First-principles data

crystal  symmetry  case  method  remark  result
MgCl2 surface with (10-14) orientation  -  reaction Mg(SCH3)* + Cl* → Mg vacancy + MgCl(SCH3)(g) at a top Mg atom (originally bonded to 5 Cl), lateral cell area of 1.56 nm²  ωB97M-V//r2SCAN+rVV10  not checked against measurements  E_des of the etch product 3.65 eV
hydroxylated α-Al2O3(0001), with 15.3 bridging OH per nm²  -  C atom (in C4H10AlO4; bonded to 3 H and C; one of 2 alike) of the adsorbed product of the step O-AlMe(OiPr)* + O3 → O-AlMe(OCMe2-OOOH)* (earlier: AlMe2(OiPr) monomer binds at O-H and loses Me as CH4), coverage 0.73 per nm²  r2SCAN ΔSCF on r2SCAN+rVV10 geometries  not checked against measurements; the product may have lower forms  C 1s binding energy shift relative to C bonded to 3 H and C in gas-phase AlMe2(OiPr) -1.26 eV; initial-state part of the C 1s shift (relative to C bonded to 3 H and C in gaseous AlMe2(OiPr)) -0.46 eV; C 1s final-state (relaxation) shift relative to C bonded to 3 H and C in gas-phase DMAI -0.80 eV
alpha-NbO2  I41/a  interstitial Li, with the pure elements as reservoirs  r2SCAN with HSE06 band edges  a lower state may be missing; not checked against measurements  defect formation energy E^f for a mid-gap Fermi level -1.15 eV; favoured charge state with the Fermi energy at the middle of the band gap 1 e
GaSb  F-43m  [111] tensile test at a constant confining pressure of 8 GPa, other stresses relaxed, stress and strain measured from the hydrostatically compressed state  DFT (PBEsol)  -  true stress at 15% elongation 14.2 GPa; true stress at 17.5% elongation 14.8 GPa; true stress at 18.8% elongation 14.7 GPa; true stress at 20% elongation 13.9 GPa